Computed values

compound  space group  system  functional  remark  result
Ti3VO7  P1, no. 1  randomly mixed alloy  r2SCAN+U  -  mean absolute spin magnetic moment within Ti atomic spheres 0.21 μB; mean absolute spin magnetic moment within V atomic spheres 1.63 μB
ordered AlSb0.25As0.75  P-43m, no. 215  Mg(Al)  HSE06 hybrid DFT  further charges may be stable  (0/-1) defect level above the top of the valence band 0.08 eV; (0/-1) defect level below the bottom of the conduction band 1.28 eV